Simulation summary

Q: What does rev-vdW-DF2 give for Pt2Ti2MoWS12 (space group C2) (on the lattice of Pt2Sn2MoWS12)?
A: The net magnetization is 0.16 μB per atom.

Q: What does r²SCAN give for AuCu2GeTe4 (space group I-42m) (+2% biaxial strain in the (001) plane)?
A: The density of states within about 0.2 eV of the Fermi energy is 0.489 states/eV per atom, the E_strained − E_unstrained is 3.689 meV atom⁻¹ and the direction-averaged in-plane stress σip (positive for tension) is 1.046 GPa.

Task: estimate the HSE result for Pd3Fe7 (space group C2/m) (spins alternating (010) planes).
Answer: net magnetization 0.00 μB per atom

Q: What does r²SCAN+D3(BJ) give for Ga3AlN2P2 (space group Pm)?
A: The optical transition energy (median) is 5.649 eV.

Task: estimate the GGA-PBEsol result for Y8Te3 (space group R-3m).
Answer: average volume per atom 30.5 A^3/atom

Task: estimate the r²SCAN result for Mo7Co (space group R-3m) (remark: not the ground state).
Answer: net magnetization 0.31 μB per atom

Q: What does r²SCAN50 give for rhombohedral MgNiSn2O6 (space group R3) (spins alternating (10-11) planes)?
A: The net magnetization is 0.00 μB per atom.

Q: What does PET-OMAD-S (machine-learned potential) give for tetragonal BaPdGa6 (space group P4/mmm)?
A: The average volume per atom is 19.8 A^3/atom.

Task: estimate the SevenNet-l3i5 (machine-learned potential) result for tetragonal NbV5C4 (space group P4/m).
Answer: formation energy from the elements -0.26 eV/atom

Task: estimate the GGA-PBEsol result for trigonal RbCrVCl6 (space group P-31m).
Answer: formation energy from the elements -1.37 eV/atom

Task: estimate the GGA-PBEsol result for tetragonal MnPd2Al (space group I4/mmm) (on the lattice of MnPd2Ga).
Answer: local orbital moment on the most magnetic species 0.026 Bohr magnetons

Task: estimate the MS1 result for IrN2 (space group P21/c) (+1% uniaxial strain along [010], other dimensions held).
Answer: computed band gap 0.51 eV